When CH₃NCH₂(ads) → CH₃NCH(ads) + H(ads) on Si-terminated RhSi(011) (MnP type, axes b < a < c) is calculated with r²SCAN+rVV10//rev-vdW-DF2 (remark: the same calculation in rev-vdW-DF2 missed its lab check), the activation energy (E_a) relative to the adsorbed reactant state is 0.60 eV and the apparent activation energy relative to the gas-phase reactant is -1.05 eV.

When the reaction Cu(CF3C(O)CC(CF3)O)(vtms)* → Cu(vtms)* + CF3C(O)CC(CF3)O* on Cu(111) (vtms: vinyltrimethylsilane, SiC5H12) is calculated with optB88-vdW//rev-vdW-DF2 (remark: this method puts whole depositions too far uphill), the reaction energy with each species adsorbed separately is 0.27 eV.